Calculated properties

Task: estimate the the Bethe-Salpeter equation (on r2SCAN's bands) result for tetragonal GeSe2 [I4_1/acd].
Answer: S_1 exciton binding energy (BSE) 0.454 eV, energy separation from S_1 to the first bright excitonic state 449 meV, splitting between the lowest singlet and the first non-dark singlet 246 meV and exciton singlet–triplet splitting 237.2 meV

Task: estimate the r²SCAN result for tetragonal Cu2CaO2 [I4_1/amd].
Answer: compression modulus 92 GPa

Task: estimate the r2SCAN+rVV10 result for MgZn3N2I2 [Pbca] (temperature: 300).
Answer: Γ_4ph/Γ_total of heat-carrying phonons at 300 K (r2SCAN, BTE) 20.2 % and cutoff MFP giving half of the total lattice thermal conductivity at 300 K by the BTE with the r2SCAN meta-GGA 2.2 nm

Q: What does PBEsol give for tetragonal NiCoV2 [P4/mmm]?
A: The shear modulus of elasticity is 87 GPa and the elastic modulus is 233 GPa.

Task: estimate the r²SCAN result for tetragonal ZnIr2Fe2Ti2Si [P-4m2].
Answer: ΔH_f -0.59 eV per atom

Q: What does r²SCAN give for Ni3Sb [I4/mmm]?
A: The magnitude of the spin polarization at the Fermi level is 5 %.

Task: estimate the r²SCAN result for TiNb3S8 [P2/m].
Answer: energy width of the hyperbolic regime 0.15 eV, C* (CIE L*C*h) 21, lightness in CIE L*a*b* colour space 70, a* (redness/greenness) 1, color coordinate b* 21 and lowest of the three principal plasma energies 1.50 eV

Task: estimate the HSE06 result for tetragonal TaCuLi2Se4 [P-42m].
Answer: ΔH_f -1.00 eV per atom